Computed values

With GGA-PBEsol, we obtain for Ta10NiIr in P-1, triclinic (remark: doubtful: the cell and its end members may not have kept one structure) a Ta5Ir–Ta5Ni mixing energy (C2/m endmembers as reference) of -1.500 meV/atom.